formula; theory; remark; result
HF adsorbate on Rh(211); rev-vdW-DF2; -; "adsorption zero-point energy difference, adsorbed minus free state 0.03 eV; adsorbate net charge from Bader charge analysis -0.07 e; Δφ on adsorption at 1.07 nm² per adsorbate 0.20 eV; highest harmonic vibrational frequency of the adsorbate 3337 cm-1"
silyl-transfer reaction NbBr5 + SiH4 → Nb(SiH3)Br4 + HBr in the gas phase; PW6B95-D3(BJ)//ωB97X-D3(BJ); not checked against measurements; enthalpic barrier at 298 K from infinitely separated reactants along the singlet reaction path 101.8 kJ/mol